{"formula": "rhombohedral bismuth triselenide", "case": "As_{Bi}", "xc": "r²SCAN+rVV10", "d_min(As–Se), q = 0 [Å]": 2.51, "off-center displacement of As (charge state 0) [Å]": 0.09}